Simulation summary

r²SCAN gives a Ga atom (neighbours O at 1.82, 1.85 and 1.88 Å; H at 1.57 Å; nearest metal Ga at 2.98 Å; 1.57 Å from the defect) at interstitial H (charge -1; as H on metal; nearest metals Ga at 1.6 Å, Ga at 2.3 Å, In at 2.5 Å, Ga at 3.0 Å and Ga at 3.2 Å) in InGaZnO4 (amorphous, quench rate = 270 K/ps) (remark: such values missed their lab check; a learned potential made the glass; usually not the lowest form at this charge) a C_Q(⁷¹Ga) of -15.2 MHz and a η (EFG) of 0.36.